First-principles data

## trigonal Mg2P2Zn (10-11) surface in P3m1
r2SCAN results
surface energy σ: 0.60 J/m²

## Bi2FeGaO6 in R3
HSE06 results
max. atomic moment: 3.96 μ_B
saturation magnetic polarisation Js: 0.00 T
FM stabilisation energy against the most favourable competing order: -13 meV per magnetic atom

## cubic Cu7Ge in Fm-3m
the RPA on a reaction (on r²SCAN's orbitals) results
energy released on reaction with solid S (RPA): 0.79 eV per S atom

## Ho3Fe2Ge4 in C2/m, (20-1) surface
r2SCAN results
surface energy σ: 1.22 J/m²